Computed values

| crystal | space group | system | functional | remark | maximum zone-center phonon frequency (no LO-TO splitting) [1/cm] |
|---|---|---|---|---|---|
| L12 MgAg₃ | Pm3̄m, #221 | biaxial ε_∥ = +1%, (001) plane | MACE-MPA-0 (machine-learned potential) | without LO-TO splitting | 195 |
| SnGe3 | P-4m2 | +2% biaxial strain in the (100) plane | GFN1-xTB (tight binding) | without LO-TO splitting | 223 |
| L10 FePt | P4/mmm, #123 | biaxial ε_∥ = -0.8%, (001) plane | DFT-PBE | without LO-TO splitting | 228 |
| NiO2 | - | sheet, -1.5% biaxial strain in its plane | PW91 | without LO-TO splitting | 657 |